{"compound": "surface-fluorinated monoclinic HfO₂(001) bearing 7.6 bridging fluorine atoms per square nanometer", "system": "O atom (bonded to C, and to Hf of the surface) of intact adsorbed acetic acid, adsorbed at an areal density of 0.95/nm²", "method": "PBEsol ΔSCF on r2SCAN+rVV10 geometries", "remark": "not checked against measurements; one of several forms of this termination; the surface is metastable, as it has a lower form", "O 1s BE shift (reference: O attached to C in AcOH vapor) [eV]": 0.15}